Computed values

r2SCAN+rVV10 run on NiSn intermetallic (space group No. 62) finished: near-Fermi-level density of states (DOS, window half-width ≈ 0.2 eV) = 0.282 states/eV per atom
DFT-PBEsol run on BaBiPd2Sb (space group No. 25), (010) facet, 12.2 Å film finished: near-Fermi-level density of states (DOS, window half-width ≈ 0.2 eV) = 0.556 states/eV per atom
DFT (LDA) run on NaHg (space group Cmcm), (001) surface, 8.0 Å film finished: near-Fermi-level density of states (DOS, window half-width ≈ 0.2 eV) = 0.445 states/eV per atom
DFT (r2SCAN) run on PdSn4 intermetallic (space group No. 68), (110) facet, 8.4 Å film finished: near-Fermi-level density of states (DOS, window half-width ≈ 0.2 eV) = 0.390 states/eV per atom
DFT-PBEsol run on tantalum carbide, slab cut parallel to the (001) plane, about 11 Å thick, with Hf for the outermost Ta finished: near-Fermi-level density of states (DOS, window half-width ≈ 0.2 eV) = 0.313 states/eV per atom
DFT (LDA) run on ordered Sn0.5Ge0.5Se2 (space group No. 10) (remark: doubtful) finished: near-Fermi-level density of states (DOS, window half-width ≈ 0.2 eV) = 0.171 states/eV per atom
DFT (r2SCAN) run on Ge2Si2TaTi (space group No. 22), (110) facet, 8.4 Å film finished: near-Fermi-level density of states (DOS, window half-width ≈ 0.2 eV) = 0.551 states/eV per atom
DFT-PBEsol run on magnesium cobalt oxide MgCo3O4 (space group No. 12) (remark: not the ground state) finished: near-Fermi-level density of states (DOS, window half-width ≈ 0.2 eV) = 0.717 states/eV per atom, near-EF spin polarization = -97.84 %, maximum site-projected spin moment = 2.490 Bohr magnetons
RPBE run on CSi2 (space group No. 44) finished: near-Fermi-level density of states (DOS, window half-width ≈ 0.2 eV) = 0.137 states/eV per atom
DFT-PBE run on L10 CuNi, (110) facet, 3.5 Å film (remark: doubtful) finished: near-Fermi-level density of states (DOS, window half-width ≈ 0.2 eV) = 1.861 states/eV per atom
PBE+rVV10L run on C54 titanium digermanide finished: near-Fermi-level density of states (DOS, window half-width ≈ 0.2 eV) = 0.371 states/eV per atom
PBE+D3(BJ) run on NbWS2Se2 (space group Cm), sheet, 1 layer finished: near-Fermi-level density of states (DOS, window half-width ≈ 0.2 eV) = 0.636 states/eV per atom